DFT results

Within LAK, H6S2IBr (space group R3m) (remark: doubtful) is found to have an effective mass of electrons of 0.68 m_0.
Within r2SCAN meta-GGA, BaZrN2 (space group I-42d) (remark: doubtful) is found to have an effective mass of electrons of 0.88 m_0.